| Crystal | Case | Method | Rh–P distance [angstrom] |
|---|---|---|---|
| gaseous Rh(PH3)⁺ | triplet, cation of: (phosphine)rhodium | ωB97X-D3(BJ) | 2.297 |